Q: What does DFT (r2SCAN) give for Cu substituting for Cd (site 3 of 3) in MgCd5S6 (space group R3) (1 in 20)?
A: The substitution energy E<sub>sub</sub> is 1.92 eV.